Simulation summary

| compound | space group | system | method | remark | result |
|---|---|---|---|---|---|
| BiCuOS | P4/nmm | n-type carriers | r2SCAN+SOC | The undoped crystal's own electrons and holes change the coefficient by 10 μV/K or more up to 10¹⁹ per cm³ at 600 K and up to 10¹⁹ at 900 K, and the second set's often at heavier doping and lower temperature too. Those values hang on the gap, and on giving electrons and holes the same relaxation time. r2SCAN usually makes a gap too narrow. HSE06 gives these bands a gap of 0.97 eV | Seebeck coefficient (1e+18 cm⁻³ doping, 300 K) -324 μV K⁻¹; Seebeck coefficient (1e+19 cm⁻³ doping, 300 K) -148 μV K⁻¹; Seebeck coefficient (1e+20 cm⁻³ doping, 300 K) -66 μV K⁻¹ |
| LuBiO3 | C2/c | p-type carriers | r2SCAN+SOC | The holes are so heavy that they may hop rather than move in bands, which the calculation assumes | Seebeck coefficient (1e+18 cm⁻³ doping, 300 K) 788 μV K⁻¹; Seebeck coefficient (1e+19 cm⁻³ doping, 300 K) 589 μV K⁻¹; Seebeck coefficient (1e+20 cm⁻³ doping, 300 K) 391 μV K⁻¹; Seebeck coefficient (1e+21 cm⁻³ doping, 300 K) 191 μV K⁻¹ |